Simulation summary

Task: estimate the r²SCAN result for ZrTiCu2Al2 [I-42d, tetragonal].
Answer: magnetic moment 0.00 μB/atom

Task: estimate the r²SCAN result for Sc6FeTe2 [P-62m, hexagonal].
Answer: magnetic moment 0.24 μB/atom

Q: What does r2SCAN+rVV10 give for MoH2F8 [Cmc21, orthorhombic]?
A: The magnetic moment is 0.00 μB/atom.

Q: What does r²SCAN give for ZnWN2 [P3m1, trigonal]?
A: The magnetic moment is 0.00 μB/atom.

Q: What does r²SCAN give for Sc4Si [P-1, triclinic] (remark: the magnetic order is undecided)?
A: The magnetic moment is 0.00 μB/atom.

Task: estimate the r²SCAN result for BaNi2Al [P6/mmm, hexagonal].
Answer: magnetic moment 0.00 μB/atom

Task: estimate the r2SCAN+rVV10 result for InSbO3 [Pna21].
Answer: magnetic moment 0.00 μB/atom

Q: What does r2SCAN+rVV10 give for Fe3Sb2 [R-3m, rhombohedral]?
A: The magnetic moment is 1.60 μB/atom.

Task: estimate the r2SCAN+rVV10 result for NbRuS4 [P-1, triclinic].
Answer: magnetic moment 0.00 μB/atom

Q: What does r2SCAN+rVV10 give for YNiTiS5 [P3]?
A: The magnetic moment is 0.00 μB/atom.

Task: estimate the r2SCAN+rVV10 result for FeScGeSe5 [P21/m, monoclinic].
Answer: magnetic moment 0.00 μB/atom

Task: estimate the r2SCAN+rVV10 result for Li2AuSb [F-43m, cubic].
Answer: magnetic moment 0.00 μB/atom

Q: What does r2SCAN+rVV10 give for Mg3O2(TeO3) [P-1]?
A: The magnetic moment is 0.00 μB/atom.

Task: estimate the r2SCAN+rVV10 result for AuInMoS4 [P21, monoclinic].
Answer: magnetic moment 0.00 μB/atom

Task: estimate the r2SCAN+rVV10 result for Ta2VBi [P42/mmc, tetragonal].
Answer: magnetic moment 0.00 μB/atom

Task: estimate the r²SCAN result for Cu3GaSe3 [Cm, monoclinic].
Answer: magnetic moment 0.00 μB/atom